{"compound": "amorphous SiO2 with 4.1 OH per 100 Å² of surface", "system": "reaction O-H* + Hf(NMe2)4 → O-Hf(NMe2)3* + HNMe2 (Hf(NMe2)4 = tetrakis(dimethylamido)hafnium) at a full inhibitor layer of bis(dimethylamino)dimethylsilane (bound by SiMe2(NMe2)2 + H* → SiC4H12N* + C2H7N; 2.1 per nm²), less one molecule per cell,, 1.45 nm² cell", "method": "optB88-vdW//r²SCAN+rVV10", "remark": "not checked against measurements; one patch of a glass that a learned potential made; the reference layer relaxed to a lower form; the slab has a lower form", "reaction energy to the adsorbed products, relative to the separated reactants [eV]": -2.18, "reaction energy between isolated reactants and isolated products [eV]": -1.50}
{"compound": "scission of surface-bound CCHCCHCC into surface-bound CCHCC and CHC on Ru(10-15)", "method": "optB88-vdW//rev-vdW-DF2", "remark": "not checked against measurements", "energy of reaction with all species adsorbed separately [eV]": -0.52}